1. Ca₂S₃Y (space group #164): r²SCAN+rVV10 contrast of the reflectance between polarisations at 1550 nm 55 points
2. CsGd₂NaS₄ (space group #166), (011̄8) slab: r²SCAN+rVV10 surface energy 0.53 J/m²
3. AuGaZr (space group #216): HSEsol volume 19.9 Å³ per atom
4. AgCu₃P₈ (space group #14): GGA-PBEsol density 4.66 g/cm³, energy above competing phases 11 meV/atom
5. HfNbP (space group #62): r²SCAN volume 16.7 Å³ per atom
6. GaSiTe (space group #166): optB86b-vdW density 4.65 g/cm³, energy above competing phases 31 meV/atom
7. BiCu₂NaPdZn (space group #8): r²SCAN formation energy -0.16 eV per atom
8. trifluorosulfonium tetrafluoroborate (space group #36): r²SCAN+rVV10 density 2.20 g/cm³, energy above competing phases 19 meV/atom, cohesive energy 4.06 eV/atom